Computed values

compound & space group & functional & E_f [eV/atom] \\
\hline
Cs2GeCl5Br & I4mm, No. 107 & PBEsol & -1.5 \\